hybrid DFT (HSE06) gives a complex of Mg at the Hf position and Ta at the Hf position in orthorhombic HfO₂ (space group Pca2₁) (charge -2, spin 1/2, about C1 symmetry, nucleus: O with 1 Ta at 2.03 Å and 2 Hf at 2.11 to 2.15 Å, 2.03 Å from the atom with the most spin) (remark: the electron may be partly the host's own) a principal component of A(¹⁷O) with the smallest absolute value of -5.18 MHz, an intermediate-magnitude principal value of the ¹⁷O hyperfine tensor of 7.67 MHz, a ¹⁷O principal hyperfine coupling constant (largest in magnitude) of 8.56 MHz and a core-polarisation term of the isotropic ¹⁷O HFCC of 1.62 MHz.